DFT results

AgP2BiS6 (P-1), zirconium-on-bismuth substitution (ZrBi), 1 in 4; DFT-PBEsol; net μ_spin per cell 1 Bohr magnetons; largest atomic spin magnetic moment 0.379 Bohr magnetons
PbVAsO6 (P312), neutral interstitial vanadium, 27-atom cell; r2SCAN+rVV10; net μ_spin per cell 5 Bohr magnetons; largest atomic spin magnetic moment 1.632 Bohr magnetons
Mg2GaSbN4 (Pmn21), cobalt-on-gallium substitution (CoGa), 1 in 4; r2SCAN+rVV10; net μ_spin per cell 4 Bohr magnetons; largest atomic spin magnetic moment 2.733 Bohr magnetons
tetragonal WO3 (P4/ncc), Fe substituting for W, 1 in 8; DFT-PBEsol (remark: doubtful: the cell isn't fully relaxed); net μ_spin per cell 4 Bohr magnetons; largest atomic spin magnetic moment 1.799 Bohr magnetons
In5AlP3As3 (P1), neutral interstitial phosphorus (P(i)), 24-atom cell; TM (remark: doubtful); net μ_spin per cell 0.333 Bohr magnetons; largest atomic spin magnetic moment 0.058 Bohr magnetons
SrAgCrSe3 (P21/m), neutral Se-on-Ag antisite, 24-atom cell; AM05+U (remark: doubtful: the moment doesn't fit the electron count, so bands are partly filled on this k-mesh); net μ_spin per cell 12.33 Bohr magnetons; largest atomic spin magnetic moment 3.619 Bohr magnetons
CaTiGe2O7 (C2), nitrogen-on-oxygen substitution (NO) (site 2 of 4), 1 in 21; r2SCAN+D3(BJ)-ATM; net μ_spin per cell 1 Bohr magnetons; largest atomic spin magnetic moment 0.659 Bohr magnetons
La6MoO12 (R-3), phosphorus-on-oxygen substitution (PO) (next to 4 La), 1 in 24; DFT-PBEsol; net μ_spin per cell 1 Bohr magnetons
wurtzite ZnSe, ruthenium-on-zinc substitution (RuZn), 1 in 18; DFT-r2SCAN (remark: doubtful: a missing or small moment may come from starting with too little spin, or none); net μ_spin per cell 2 Bohr magnetons; largest atomic spin magnetic moment 1.422 Bohr magnetons
BaOsF6 (R-3m), strontium-on-barium substitution (SrBa), 1 in 4; HLE16; net μ_spin per cell 8.001 Bohr magnetons; largest atomic spin magnetic moment 1.696 Bohr magnetons
cubic Hf3N4, manganese-on-hafnium substitution (MnHf), 16.7% Mn; SCAN+rVV10; net μ_spin per cell 3 Bohr magnetons; largest atomic spin magnetic moment 2.698 Bohr magnetons
Rb2KTlI4 (P2/m), neutral Tl vacancy, 32-atom cell; DFT-r2SCAN; net μ_spin per cell 1 Bohr magnetons; largest atomic spin magnetic moment 0.095 Bohr magnetons
Y2C3N6 (C2/m), germanium-on-nitrogen substitution (GeN) (site 3 of 3), 1 in 18; SOGGA; net μ_spin per cell 1 Bohr magnetons; largest atomic spin magnetic moment 0.224 Bohr magnetons
InGaSSe (C2/m), germanium-on-gallium substitution (GeGa), 1 in 6; HLE16; net μ_spin per cell 0.997 Bohr magnetons; largest atomic spin magnetic moment 0.308 Bohr magnetons
GeSi7 (P-4m2), cobalt-on-silicon substitution (CoSi) (site 3 of 4), 1 in 28; DFT-PBEsol (remark: doubtful: the moment doesn't fit the electron count, so bands are partly filled on this k-mesh); net μ_spin per cell 0.781 Bohr magnetons; largest atomic spin magnetic moment 0.383 Bohr magnetons
In8Se7S (P3m1), neutral F interstitial, 48-atom cell; HSE06+D3(BJ) (remark: doubtful); net μ_spin per cell 0.500 Bohr magnetons; largest atomic spin magnetic moment 0.041 Bohr magnetons
GdNiSb (F-43m), zirconium-on-gadolinium substitution (ZrGd), 1 in 8; HLE16 (remark: doubtful); net μ_spin per cell 47.78 Bohr magnetons; largest atomic spin magnetic moment 6.503 Bohr magnetons
Mg2HgZnS4 (P3m1), neutral fluorine interstitial (F(i)), 32-atom cell; AK13 (remark: doubtful: the moment doesn't fit the electron count, so bands are partly filled on this k-mesh); net μ_spin per cell 0.558 Bohr magnetons; largest atomic spin magnetic moment 0.084 Bohr magnetons
KNaPb2Br6 (R3), Sb substituting for Pb (site 1 of 2), 1 in 6; optB88-vdW; net μ_spin per cell 1 Bohr magnetons; largest atomic spin magnetic moment 0.284 Bohr magnetons
MgZrTiO5 (Cmc21), Sb substituting for Ti, 1 in 6; r2SCAN+D3(BJ)-ATM; net μ_spin per cell 1 Bohr magnetons; largest atomic spin magnetic moment 0.165 Bohr magnetons
post-perovskite MgGeO3 (Cmcm), phosphorus-on-magnesium substitution (PMg), 1 in 6; DFT-PBEsol; net μ_spin per cell 0.958 Bohr magnetons; largest atomic spin magnetic moment 0.307 Bohr magnetons
wurtzite-stannite Ag2HgSnS4, vanadium-on-tin substitution, 1 in 4; r2SCAN+D3(BJ)-ATM; net μ_spin per cell 1 Bohr magnetons; largest atomic spin magnetic moment 0.990 Bohr magnetons
Rb5CoTeO2 (P4/mmm), cesium-on-rubidium substitution (CsRb) (10-fold site), 1 in 20; DFT-r2SCAN; net μ_spin per cell 8 Bohr magnetons; largest atomic spin magnetic moment 1.768 Bohr magnetons
LiAgSO4 (I-4), mercury-on-silver substitution (HgAg), 1 in 5; DFT-r2SCAN; net μ_spin per cell 1 Bohr magnetons; largest atomic spin magnetic moment 0.452 Bohr magnetons